DFT results

- K1 Rb2 Sc3 Te6 (Cm): r2SCAN Rb–neighbour distance averaged over the 6 closest atoms 3.604 Å, K–neighbour distance averaged over the 6 closest atoms 3.585 Å